Simulation summary

When monoclinic ordered Cd0.4Zn0.6Te (space group Cm) is calculated with r2SCAN, the lattice constant a is 14.77 Å, the lattice constant b is 4.430 Å and the lattice constant c is 10.90 Å.
When cubic NbFeNiGa (space group F-43m) is calculated with PBEsol, the lattice constant a is 5.907 Å.
When orthorhombic La2Pd4As3Te (space group C222) is calculated with PBEsol, the lattice constant a is 6.269 Å, the lattice constant b is 6.280 Å and the lattice constant c is 10.21 Å.
When monoclinic InGa2Te3 (space group Cm) is calculated with r²SCAN+D3(BJ), the lattice constant a is 17.85 Å, the lattice constant b is 4.157 Å, the lattice constant c is 10.75 Å, the density is 5.460 g/cm³, the mean distance to the nearest neighbour is 2.618 Å and the β of the conventional cell is 103.7 °.